Simulation summary

compound; method; result
MgTe–ZnTe alloy (17% ZnTe) doped with N to 10^15.6 cm⁻³, grown at 600 °C, anion share 0.7 and a hydrogen partial pressure of 10^0 bar, with a post-growth anneal at 600 °C; VASP (PBEsol); "log10 of the holes per cm³ 15.51; supersaturation -0.0875 eV"
GaAs, doped with 10^17.08 cm⁻³ Ge, grown at 800 °C with anion share 0; HSE (33% exact exchange) defect energies in mass action; "log10 of the holes per cm³ 17.01; log10 of the compensating charge per cm³ 12.1; log10 of the solubility per cm³ 19.70; supersaturation -1.01 eV"
MoS2 with 10^19.5 niobium dopant atoms per cubic centimetre, synthesized at 700 °C with the anion share set to 0.7; our DFT code (r2SCAN); "log10 of the holes per cm³ 19.04; supersaturation -0.519 eV"
10^20.7 cm⁻³ Al-doped 4H-SiC from growth at 2200 °C and anion share 1; VASP (PBEsol with hybrid band edges); "log10 of the holes per cm³ 18.47; log10 of the compensating charge per cm³ 19.11; supersaturation 0.278 eV"
silicon (dopant: gallium, concentration: 10^19.3 atoms/cm³, growth temperature: 1200 °C); HSE (25% exact exchange in Si, 33% in Ge) defect energies in mass action; "log10 of the holes per cm³ 19.30; log10 of the solubility per cm³ 20.06; supersaturation -0.383 eV"
GaSb grown in a hydrogen ambient (10^−1 bar, 700 °C, anion share 0.75) with Zn at a doping level of 10^20.7 cm⁻³ and given a post-growth anneal at 400 °C; VASP (PBEsol with hybrid band edges); "log10 of the holes per cm³ 20.63; acceptor level 0.0107 eV"
GaSe (Zn doping 10^18.1/cm³, Te doping 10^20.7/cm³, growth temp. 900°C, anion share 1); our DFT code (r2SCAN); "log10 of the holes per cm³ 17.36; log10 of the compensating charge per cm³ 14.37; supersaturation -0.0845 eV"
GaAs with 10^16.72 zinc dopant atoms per cubic centimetre, synthesized at 850 °C with the anion share set to 0.48; VASP (PBEsol with hybrid band edges); "log10 of the holes per cm³ 16.71; log10 of the solubility per cm³ 19.98; supersaturation -1.40 eV"
WS2 with 10^19.7 niobium dopant atoms per cubic centimetre, synthesized at 900 °C with the anion share set to 0; VASP (PBEsol with hybrid band edges); "log10 of the holes per cm³ 18.52; acceptor level 0.186 eV; log10 of the solubility per cm³ 19.92; supersaturation -0.0920 eV"
GaSb with 10^19.55 beryllium dopant atoms per cubic centimetre, synthesized at 500 °C with the anion share set to 0.7; our DFT code (r2SCAN); "log10 of the holes per cm³ 19.55; log10 of the solubility per cm³ 20.36; supersaturation -0.369 eV"
GaP grown in a hydrogen ambient (10^−1 bar, 950 °C, anion share 0.5) with Mg at a doping level of 10^18.4 cm⁻³ and given a post-growth anneal at 550 °C; VASP (PBEsol with hybrid band edges); "log10 of the holes per cm³ 18.24; acceptor level 0.0392 eV; supersaturation 0.0953 eV"
SnSe with 10^18.68 lithium dopant atoms per cubic centimetre, synthesized at 340 °C with the anion share set to 1; our DFT code (r2SCAN); "log10 of the holes per cm³ 19.54; supersaturation -0.148 eV"